Computed values

Cr3Pt (P63/mmc) | AM05 (remark: doubtful: it includes the strain energy of another functional's geometry) | total energy with respect to the Pm3̄n structure 16.76 meV atom⁻¹